1. Cu2In (No. 227), Cd substitutional on In (Cd_In), site fraction 1/8: vdW-DF2 (remark: doubtful) density of states within about 0.4 eV of the Fermi level 0.336 states/eV per atom
2. AsNiZn (No. 216), neutral As monovacancy (V_As), 24-atom simulation cell: BLYP density of states within about 0.4 eV of the Fermi level 0.444 states/eV per atom
3. BaCaSr2Cd4 (Pm): r2SCAN+SOC density of states within about 0.4 eV of the Fermi level 0.811 states/eV per atom
4. Au3Ba2Ge (No. 25): r2SCAN+D3(BJ) density of states within about 0.4 eV of the Fermi level 0.491 states/eV per atom
5. Y2BiO2 (I4/mmm), Er substituting for Y, 1 in 10: HSE06 hybrid DFT density of states within about 0.4 eV of the Fermi level 0.106 states/eV per atom, spin polarisation near the Fermi level -0.05 %, net spin moment of the cell 3.002 μB, largest spin moment on one atom 2.970 μB
6. La3ScI4Br4 (Cm): r2SCAN+D3(BJ)-ATM density of states within about 0.4 eV of the Fermi level 0.685 states/eV per atom, energy of mixing from ScIBr and LaIBr in the P21/m structure 7.697 meV/atom
7. Co3Mn2Rh3Ti8 (No. 139): DFT (PBEsol) density of states within about 0.4 eV of the Fermi level 0.880 states/eV per atom, spin polarisation near the Fermi level 8.49 %, largest spin moment on one atom 0.847 μB, energy of mixing from Ti4MnRh3 and Ti4MnCo3 in the P4/mmm structure 13.44 meV/atom
8. Se4Ti5 (No. 87): HISS density of states within about 0.4 eV of the Fermi level 0.479 states/eV per atom
9. Al9Ni2Sr (No. 191): r2SCAN meta-GGA density of states within about 0.4 eV of the Fermi level 0.325 states/eV per atom
10. B2GaInNb4 (No. 187): WC density of states within about 0.4 eV of the Fermi level 0.340 states/eV per atom
11. HfSi8Ti2V (No. 1), neutral Ti monovacancy (v_Ti) (site 2 of 2), 36-atom simulation cell: MS-PBEl density of states within about 0.4 eV of the Fermi level 0.311 states/eV per atom
12. marcasite-type ruthenium dinitride: r2SCAN meta-GGA density of states within about 0.4 eV of the Fermi level 0.446 states/eV per atom
13. gamma-titanium aluminide, Mn substitutional on Al (Mn_Al), site fraction 1/16: HSE06 hybrid DFT density of states within about 0.4 eV of the Fermi level 0.589 states/eV per atom
14. HfTa5N6 (P-3m1), Sn substituting for Hf, 1 in 4: r2SCAN+SOC density of states within about 0.4 eV of the Fermi level 0.290 states/eV per atom
15. Mo3Se2Te6Ti (No. 156), neutral Se monovacancy (V_Se) (next to 3 Ti), 36-atom simulation cell: r2SCAN+rVV10 density of states within about 0.4 eV of the Fermi level 0.157 states/eV per atom
16. NbS6Se2W3 (No. 44), Bi substitutional on Se (Bi_Se), site fraction 1/4: DFT-LDA density of states within about 0.4 eV of the Fermi level 0.376 states/eV per atom
17. Hf2Ni4Si4Ti (No. 71): DFT (PBEsol) density of states within about 0.4 eV of the Fermi level 0.426 states/eV per atom
18. ordered HfAs0.5P0.5 (No. 166), W substitutional on Hf (W_Hf), site fraction 1/32: r2SCAN meta-GGA density of states within about 0.4 eV of the Fermi level 0.379 states/eV per atom
19. AuIn3Pd12 (No. 123), Zn substitutional on In (Zn_In) (site 2 of 2), site fraction 1/6: r2SCAN meta-GGA density of states within about 0.4 eV of the Fermi level 0.774 states/eV per atom
20. Fe5Hf (No. 216), neutral Hf monovacancy (V_Hf), 24-atom simulation cell: r2SCAN meta-GGA density of states within about 0.4 eV of the Fermi level 0.627 states/eV per atom, spin polarisation near the Fermi level -46.72 %, net spin moment of the cell 49.1 μB, largest spin moment on one atom 3.072 μB
21. AlAu2Mg3Y3 (No. 189), neutral Al antisite on the Au site (Al_Au), 27-atom simulation cell: WC density of states within about 0.4 eV of the Fermi level 0.630 states/eV per atom
22. Cu4Rh (No. 87): DFT (PBEsol) density of states within about 0.4 eV of the Fermi level 0.660 states/eV per atom
23. Ag4Al3Sr2Zn (No. 115), neutral Al monovacancy (V_Al) (5-fold site), 40-atom simulation cell: r2SCAN+SOC density of states within about 0.4 eV of the Fermi level 0.498 states/eV per atom
24. Pd2AgSn4 (R-3m): HSE12 density of states within about 0.4 eV of the Fermi level 0.312 states/eV per atom